Q: What does PBEsol give for Mg8Ag3In3 (P4/mmm, no. 123)?
A: The net magnetic moment μ is 0.00 μ_B/atom.